Compound & Method & Remark & Vacancy-mediated migration barrier of substitutional Hf on Rh sites along [1-20], as an Hf–vacancy pair [eV] & Activation energy for migration of the Hf interstitial or interstitialcy along [001] [eV] \\
\hline
Hf migration along the Σ5 (210)[001] symmetric tilt grain boundary in fcc Rh & r2SCAN & this method missed its lab check & 2.15 & 1.67 \\